DFT results

## short-circuited TiC(111)/ZnO(0001)/TiC(111) capacitor with a wurtzite film and Ti-terminated electrodes, 8 cation planes thick, rock-salt TiC strained to fit the film, single domain
r2SCAN+rVV10 results
remark: not checked against measurements; the electrode is strained by up to 5.7%; an interface reacted
out-of-plane strain in the film's middle (relative to the bulk at the same in-plane lattice): 0.5 %